Calculated properties

At the r²SCAN+rVV10 level, monoclinic NbIn₃₂Sn₁₆Te₁₅ (P2, monoclinic) shows a net moment of 0.1 μB/atom. At the r2SCAN level, TaRu2 (P-3m1) shows a net moment of 0.0 μB/atom. According to r2SCAN, orthorhombic YNi₄Zn (Cmmm, orthorhombic) has a net moment of 0.0 μB/atom. According to r2SCAN, tetragonal Ti₄VC₄N (I4/m, tetragonal) has a net moment of 0.0 μB/atom. According to r2SCAN, hexagonal CsCdAs (P6₃/mmc, hexagonal) has a net moment of 0.0 μB/atom. According to r²SCAN+rVV10, orthorhombic ZrBS (Cmcm, orthorhombic) has a net moment of 0.0 μB/atom. At the r²SCAN+rVV10 level, rhombohedral CsHf₄ON₅ (R-3m, rhombohedral) shows a net moment of 0.0 μB/atom. At the r²SCAN+rVV10 level, monoclinic SbO₂F (P2₁/c, monoclinic) shows a net moment of 0.0 μB/atom. At the r2SCAN level, layered perovskite Sr₂Nb₂O₇ (Cmc2₁, orthorhombic) shows a net moment of 0.0 μB/atom. According to r2SCAN, monoclinic Sc₃Ti₃C₄ (C2/m, monoclinic) has a net moment of 0.0 μB/atom. At the r2SCAN level, Ba6Zn2MnHfMo2O18 (Immm) shows a net moment of 0.0 μB/atom. At the optB86b-vdW level, trigonal Tl₂SrTe₂ (P-3m1, trigonal) shows a net moment of 0.0 μB/atom. According to PBE0, monoclinic Cs₂Rb₃Sr₂Ta₂O₈F₃ (C2/m, monoclinic) has a net moment of 0.0 μB/atom. At the r2SCAN level, orthorhombic CaRh₂P (Cmcm, orthorhombic) shows a net moment of 0.0 μB/atom. According to r2SCAN, trigonal NaRhS₂ (P-3m1, trigonal) has a net moment of 0.0 μB/atom. At the r2SCAN level, hexagonal Fe₆Sn₂B (P-62m, hexagonal) shows a net moment of 1.6 μB/atom. At the HSE06 level, monoclinic Ca₂Zr₃O₈ (C2/m, monoclinic) shows a net moment of 0.0 μB/atom. According to r2SCAN, orthorhombic CaMoB₄ (Pbam, orthorhombic) (remark: the magnetic order is undecided) has a net moment of 0.0 μB/atom. According to r²SCAN+rVV10, monoclinic Rb₅Gd₂Sc₃O₁₀ (C2/m, monoclinic) has a net moment of 0.0 μB/atom. At the r²SCAN+rVV10 level, trigonal CsTh₂P₃ (P-3m1, trigonal) shows a net moment of 0.0 μB/atom. According to r²SCAN+rVV10, Cu29S4 (P4mm) has a net moment of 0.0 μB/atom. At the r2SCAN level, tetragonal ThCu₂Zn₂ (I4/mmm, tetragonal) shows a net moment of 0.0 μB/atom. At the r2SCAN level, hexagonal Cu₅Si (P-62m, hexagonal) shows a net moment of 0.0 μB/atom. According to PBEsol, Pt2GeSi (P21/m) has a net moment of 0.0 μB/atom. According to r2SCAN, monoclinic KTaW₆Si₆N₁₈ (C2/m, monoclinic) has a net moment of 0.0 μB/atom. According to HSE06, hexagonal Bi₂Si₃O₉ (P6₃/m, hexagonal) has a net moment of 0.0 μB/atom. According to r2SCAN, monoclinic Sc₂Hf₅Nb₃C₁₀ (P2₁/m, monoclinic) has a net moment of 0.0 μB/atom. According to r2SCAN, CaMgSi₂O₆ diopside has a net moment of 0.0 μB/atom. According to r2SCAN, Mn3Ta7O20 (Cmmm) (remark: the magnetic order is undecided) has a net moment of 0.5 μB/atom. According to r2SCAN, stannite-type Cu₂HgGeTe₄ has a net moment of 0.0 μB/atom. According to r²SCAN+rVV10, tetragonal NaLi₂Co₄Ga₅ (P4/nmm, tetragonal) has a net moment of 0.0 μB/atom. At the r2SCAN level, hexagonal Mn₂GeC (P6₃/mmc, hexagonal) shows a net moment of 0.0 μB/atom.